Q: What does PET-OMAD-S (machine-learned potential) give for Ga2Cu2ScCa (space group P-3m1, no. 164)?
A: The heat of formation is -0.5 eV per atom.